Calculated properties

As1 In6 P2 Sb3 in #156; DFT-LDA; lowest optical phonon at the zone centre (negative if imaginary): 24.23 cm⁻¹